compound; symmetry; method; remark; net moment [μB per atom]
MgHfZn2; Pmm2; r2SCAN; -; 0.00
YTiF7; Pmmn; r2SCAN+rVV10; -; 0.00
Mg2ZnO3; Immm; r2SCAN; -; 0.00
HfGe2N4; Pnma; r2SCAN; -; 0.00
NiAuSn2Bi4; C2/m; r2SCAN+rVV10; -; 0.00
Ho2Mn2Fe2Ge2CN; C2/m; r2SCAN; 4f moments left out; 0.00
MnRhIr; P4/mmm; r2SCAN; -; 0.00
Mn3Co2Ge5; C2; r2SCAN; the magnetic order is undecided; 0.92